According to HSE06, a neutral Ge-site vacancy (site 3 of 10) in Ge$_{10}$Si$_{3}$C$_{3}$ in P3m1 (48-atom supercell) (remark: doubtful: a label or description may not fit the structure that was computed) has a density of states within about 0.4 eV of the Fermi level of 0.128 states/eV per atom.